adsorbed Ni3 cluster on the basal plane of monolayer 1T-PtSe2, energetically best mounded or standing shape / r²SCAN+rVV10 / d_min(Ni-Ni) in the cluster: 2.23 Å / shortest interatomic distance to Se in the surface: 2.27 Å / total Bader charge of the cluster: 0.57 e / net Hirshfeld spin moment of the cluster: 2.3 μB / adhesion energy of the cluster to the support, without cluster relaxation energy (positive = attractive): 3.80 eV
a 5-atom Ni cluster on α-cristobalite SiO2(101) with 2.4 OSiMe3 and 2.4 OH per nm², lowest flat-lying form / r²SCAN+rVV10 (remark: may include a change of the surface itself; an atom lies within the surface; the flat form isn't level) / d_min(Ni-Ni) in the cluster: 2.22 Å / shortest interatomic distance to H in the surface: 1.56 Å / total Bader charge of the cluster: 0.42 e / net Hirshfeld spin moment of the cluster: 2.1 μB / adhesion energy of the cluster to the support, without cluster relaxation energy (positive = attractive): 2.23 eV